Ta_6/β-Si3N4(10-10), NH2 density 4.5 nm⁻², NH density 4.5 nm⁻², lowest total energy among the structures sampled, no cluster-surface reaction by r²SCAN+rVV10 (remark: this method missed its lab check; may include a change of the surface itself; rests on an intact structure that is metastable against reacting with the surface) -> E_detach (one atom to an isolated adatom) 4.34 eV